Simulation summary

crystal & space group & system & functional & remark & result \\
\hline
an O vacancy in amorphous In-Sn oxide (In:Sn = 5:1) & - & mean over 4 sites with 3 In + 1 Sn around the O site & HSE & a learned potential made the glass; probably too shallow; leaves out levels buried in the valence band; some of its traps are shallow in r2SCAN, and may ionise in a larger cell & filled Kohn-Sham defect level relative to the conduction band minimum, charge 0 -0.80 eV \\
(CH3)2NNH2* → N(CH3)2* + NH2* on CH2CHCHCH2-precovered Ru(0001) (2.0 CH2CHCHCH2/nm²) & - & 1.02 nm² surface supercell & rev-vdW-DF2 & - & N···N distance in the TS, breaking bond 1.84 angstrom; absolute value of the transition-state imaginary frequency, frozen slab 415 1/cm; total net Bader charge of the adsorbed species in the TS geometry -0.12 e; zero-point energy contribution to the forward activation barrier -0.09 eV \\
a-InGaZnO (In:Ga:Zn = 1:4:1) & - & O atom (bonded to 3 Ga at 1.84 to 1.93 Å), defect-free, quenched sample 8 & LAK on r²SCAN geometries & such values missed their lab check; a learned potential made the glass & ¹⁷O QCC (C_Q) 5.39 MHz \\
inward hopping of C atoms at the Al-terminated (001) facet of θ-CuAl$_2$ & - & 1.4 C atoms/nm², from its most stable site up to 2.15 Å deep to that 2.15 to 5 Å deep & r²SCAN+rVV10 on rescaled rev-vdW-DF2 geometries & not checked against measurements & overall ΔE‡ (no ZPE correction) 0.55 eV \\
Zn at the Σ7 (321) symmetric tilt boundary with a [$\bar{1}$11] tilt axis in fcc iridium & - & substituting for Ir, 3.62 solute atoms per nm² & r²SCAN & - & shortest Zn–Ir interatomic distance 2.48 angstrom; Bader charge of the Zn solute 0.65 e; expansion normal to the boundary relative to the clean boundary 0.00 angstrom \\
an O vacancy with added 2 F near the interface of SiO2 on Si0.75Ge0.25(001) strained to Si & - & 0.3 Å into the Si0.75Ge0.25 from interface 1 & HSE & one site in one model & net spin moment of the cell at charge +2 0.00 Bohr magnetons \\
4H-silicon carbide & P6$_3$mc & Cl-N pair ($\mathrm{Cl_{C}}$–$\mathrm{N_{C}}$), 4H polytype, charge +1, spin 1/2, on the hexagonal site of C and the hexagonal site of C, about C1 symmetry, nucleus: C with 4 Si at 1.83 to 1.91 Å, 1.83 Å from the atom with the most spin & PBEsol on HSE06 geometries & - & ¹³C Fermi contact term a 29.5 MHz; b(¹³C) (where A∥ = a + 2b) 1.40 MHz; atomic spin population (Voronoi partitioning) 0.028 electrons \\
the reaction Ni(iPr-dad)2* → Ni(CH3CH(CH3)NCHCHNC(CH3)CH3)(iPr-dad)* + H* on Al/Ni-terminated NiAl(110) precovered with 0.6 iPr-dad per nm² & - & 1.64 nm² cell, iPr-dad: 1,4-diisopropyl-1,4-diazabutadiene & rev-vdW-DF2 & this method missed its lab check on clean surfaces' barriers; any barrier to entering the layer is left out & transition-state energy referenced to the vapour-phase reactant -0.40 eV \\
baddeleyite (zirconium oxide) & - & N-Ti pair ($\mathrm{N_{O}}$–$\mathrm{Ti_{Zr}}$), charge +4, at a 3-fold site of O, C1 symmetry, local vibrational mode: the 2nd highest of 2, an asymmetric O-N-O stretch & r²SCAN & - & kinetic energy distribution (KED) fraction for the N atom in the defect 0.61; normalized kinetic energy distribution (KED) weight in the mode for a neighboring O atom 1.39 Å away from the defect's N 0.23; normalized kinetic energy distribution (KED) weight in the mode for a neighboring O atom 1.34 Å away from the defect's N 0.11 \\
surface reaction TaCl$_5$* → TaCl$_4$* + Cl* on silicon-terminated TaSi$_2$(10$\bar{1}$2) precovered with 3.9 N(CH$_3$)$_2$/nm² & - & 1.53 nm² cell & RPBE//rev-vdW-DF2 & the layer rearranges into a higher form than its reference, and a lower one may exist; the barrier may be far too high, as the top wasn't joined to the reactant; no saddle, as the path falls straight to the products; the reactant is unbound in this method, so this means little & E$_{max}$(proposed path) − E(adsorbed reactant) 3.44 eV \\
melt-quenched amorphous InGaZnO$_4$ (quench rate 3 K/ps) & - & O atom (bonded to 1 In and 2 Ga; 2.58 Å from the defect) at an O vacancy with one H 2.3 Å away (charge -1; as H on metal; the missing O was bonded to 2 In and 1 Ga; the metals nearest to the vacant site are Ga at 1.4 Å, In at 1.8 Å, In at 2.2 Å, Ga at 3.3 Å and Zn at 3.5 Å) & r²SCAN & not checked against measurements; a learned potential made the glass; metals trap two of the electrons, and in HSE06 such forms are almost never as stable as charge +1; without the cell's charged background, about 0.2 eV higher per unit of positive charge; with the core hole its sign may differ & O 1s BE shift (initial state only) vs. mean O BE of the defect-free film 0.06 eV; initial-state ΔBE(O 1s) vs. the same atom without the defect -0.07 eV \\
zinc-blende ZnSe & F-43m & In on Zn's site next to N on Se's site, charge 0, atom: In with 1 N at 2.12 Å and 3 Se at 2.64 to 2.65 Å, part of the defect & r²SCAN & - & In Bader charge q (ground state) 1.26 e \\